crystal	symmetry	case	theory	remark	result
TeP2O6F2	P-3	neutral F vacancy, 33-atom cell, from the pure elements	MS-B86bl	doubtful: it includes the strain energy of another functional's geometry	defect formation energy 4.57 eV
calcium manganese gallium germanide (Ca3MnGa3Ge2)	P-62m	-	HSE06	-	computed band gap 0.00 eV